Simulation summary

[PBEsol+D3] MgHgBeS3 (Imm2): calculated energy band gap = 1.45 eV
[BLYP] ScV3O6 (#146): calculated energy band gap = 0.00 eV